Computed values

the reaction CH2CHCH2* → CH2CHCH* + H* on Ru(0001)
functional: optB88-vdW//rev-vdW-DF2
remark: the same calculation in rev-vdW-DF2 missed its lab check
activation barrier from the adsorbed reactant: 0.38 eV

reaction Mo(CH2CHCH2)Cp(CO)* → MoCp(CO)* + CH2CHCH2* on Mo(321)
functional: RPBE//rev-vdW-DF2
activation barrier from the adsorbed reactant: 0.46 eV